formula & case & theory & remark & result \\
\hline
p(2×2)-reconstructed Si(100) (initially bare, buckled dimers) after an uptake of 13.5 F atoms nm⁻² & one impact of a neutral 25 eV Ar atom, incident along the normal, on a line that passes 1.99 Å from F 0.9 Å above the top and 1.23 Å from F 0.2 Å below the top, slab at 0 K & r2SCAN+rVV10 on r2SCAN geometries & not checked against measurements; one trajectory, not a mean & lasting energy change (of the relaxed slab and whatever left it, at rest, over the untouched slab and the free projectile) 4.14 eV \\
pristine (100)-oriented Si$_{0.5}$Ge$_{0.5}$ surface with p(2×2)-ordered asymmetric dimers & one impact of a neutral 25 eV Ar atom, incident along the normal, aimed at a point 0.1 Å from the middle of the widest gap between the top atoms, on a line that passes 0.51 Å from Ge 2.9 Å below the top and 1.52 Å from Ge 4.3 Å below the top, slab at 0 K & RPBE on r2SCAN geometries & not checked against measurements; one trajectory, not a mean; too near zero to tell its sign & lasting energy change (of the relaxed slab and whatever left it, at rest, over the untouched slab and the free projectile) 0.05 eV \\
bare monoclinic HfO2(-111) & one impact of a neutral 25 eV Cl atom, incident along the normal, aimed at a point 0.1 Å from the highest Hf atom, on a line that passes 1.69 Å from O at the top and 0.10 Å from Hf 0.9 Å below the top, slab at 0 K & r2SCAN meta-GGA & not checked against measurements; one trajectory, not a mean; too near zero to tell its sign & lasting energy change (of the relaxed slab and whatever left it, at rest, over the untouched slab and the free projectile) 0.11 eV \\
rearranged form of amorphous SiO2 with F & one impact of a neutral 25 eV Ar atom, incident along the normal, on a line that passes 0.81 Å from F at the top and 1.47 Å from Si 1.3 Å below the top, slab at 0 K & r2SCAN meta-GGA & not checked against measurements; one trajectory, not a mean; a learned potential made the glass & lasting energy change (of the relaxed slab and whatever left it, at rest, over the untouched slab and the free projectile) 2.88 eV \\
bare W(100) & one impact of a neutral 15 eV He atom, incident along the normal, on a line that passes 1.81 Å from W at the top and 1.89 Å from W at the top, slab at 0 K & PBEsol on r2SCAN geometries & not checked against measurements; one trajectory, not a mean & lasting energy change (of the relaxed slab holding the He and whatever left it, at rest, over the untouched slab and the free projectile) 5.50 eV \\